Calculated properties

BP (dopant: Be, doping density: 10^18.87/cm³, growth: 1100 °C at anion share 0.4) by VASP (PBEsol with hybrid band edges) (remark: in holes, at the solubility limit) → log10 of the doping limit in cm⁻³ 18.79
BAs (dopant: Be, doping density: 10^19/cm³, growth: 900 °C at anion share 0.5) by VASP (PBEsol) (remark: in holes, at the solubility limit) → log10 of the doping limit in cm⁻³ 19.87
WS2, doped with 10^20.4 cm⁻³ Ta, grown at 600 °C with anion share 0.6 and 10^−3.5 bar of hydrogen, annealed at 425 °C by our DFT code (r2SCAN) (remark: hydrogen from H2 or its compound with the anion, whichever gives it the lower chemical potential; in holes, at the solubility limit) → log10 of the doping limit in cm⁻³ 20.43
4H-SiC, doped with 10^18.9 cm⁻³ Al, grown at 1800 °C with anion share 0.8 by our DFT code (r2SCAN) (remark: in holes, at the solubility limit) → log10 of the doping limit in cm⁻³ 19.90
ZnTe (dopant: P, doping density: 10^17/cm³, growth: 700 °C at anion share 0.5) by our DFT code (r2SCAN) (remark: in holes, at the solubility limit) → log10 of the doping limit in cm⁻³ 19.71
SnSe (dopant: Na, doping density: 10^19.05/cm³, growth: 350 °C at anion share 1) by VASP (PBEsol with hybrid band edges) (remark: in holes, at the solubility limit) → log10 of the doping limit in cm⁻³ 19.62
Ge, doped with 10^19.85 cm⁻³ Ga and 10^20.7 cm⁻³ Sn, grown at 900 °C by our DFT code (r2SCAN) (remark: in holes, at the solubility limit) → log10 of the doping limit in cm⁻³ 20.95
GaAs (dopant: Be, doping density: 10^16.2/cm³, growth: 900 °C at anion share 0.6) by our DFT code (r2SCAN) (remark: in holes, at the solubility limit) → log10 of the doping limit in cm⁻³ 20.77